rVV10 run on LaFBr2 (No. 194), -1.5% uniaxial strain along [11-20] finished: energy relative to the unstrained cell = 1.352 meV/atom, uniaxial stress, positive in tension = -1.075 GPa